Simulation summary

rev-vdW-DF2 run on 1T-NbS2, uniaxially strained by +1.2% along [1-100] finished: calculated E_gap = 0.00 eV [measured: unstrained NbS2 (2H, P63/mmc): band gap = 0 eV (a metal, no gap)]
GW (G0W0 from HSE06) run on aluminum bismuth selenide AlBiSe in Pnma, No. 62 finished: calculated E_gap = 1.34 eV
revPBE0 run on C7H10O5 in P1, at 1 GPa finished: calculated E_gap = 7.39 eV
WC run on Zr3TaSi4C8 in P1, No. 1 finished: calculated E_gap = 0.00 eV
HISS+SOC run on Sr4Ni3As in Pmm2, on the lattice of Sr4Ni3P finished: calculated E_gap = 0.00 eV
TASK run on B3P2As in Pmm2, No. 25, at a pressure of 16 GPa finished: calculated E_gap = 1.22 eV
GW (G0W0 from r2SCAN) run on HCdOF in Pmn21 finished: calculated E_gap = 4.32 eV
LDA run on W3NP in I4/mcm, No. 140 finished: calculated E_gap = 0.00 eV